Computed values

PBE0 predicts that the Ba_Hf–Liᵢ complex in m-HfO₂ (remark: the host may rearrange around Ba_Hf–Li_i(+1)) has a charge-state transition level (1+/1−) referenced to the VBM of 1.77 eV.